- NiBaSe3 (P6_3/mmc, No. 194): r2SCAN DOS within ~0.2 eV of E_F 0.428 states/eV per atom
- chalcopyrite cadmium tin arsenide, (100)-plane biaxial strain: -1.5%: HISS calculated minimum vertical band gap 0.668 eV, ΔE vs. the undeformed cell 3.378 meV per atom, mean in-plane normal stress in the tension-positive convention -1.302 GPa; vs measured: unstrained CdSnAs2 (chalcopyrite, I-42d): band gap = 0.26 eV (298 K)
- Zr2C (P-3m1): PET-MAD-S 1.6 (machine-learned potential) E_f -0.7 eV/atom
- AuInS2 (R-3m): HSE06 calculated minimum vertical band gap 2.139 eV